Calculations on RbAgPS3 [C2/m] with r2SCAN+rVV10 yield a dNN(P–S) of 1.99 Å, a dNN(Ag–S) of 2.36 Å and a dNN(Rb–S) of 3.39 Å.